Formula & Symmetry & Case & Functional & Volume [Å³ per atom] \\
\hline
ordered Hf0.25Ti0.25Zr0.5O2 & I-42m, no. 121 & biaxial ε∥ = +0.75%, (001) plane & PBEsol+U & 11.0 \\
ordered CrP0.5As0.5 & Pmn2_1, no. 31 & +3% [010] uniaxial strain & MACE-MPA-0 (machine-learned potential) & 13.6 \\
bismuth ruthenium oxide BiRuO3 & R3c, no. 161 & - & DFT (PBEsol) & 11.8 \\
Mg2YSbO2 & I4/mmm, no. 139 & pressure: 4 GPa & DFT (PBE) & 16.0 \\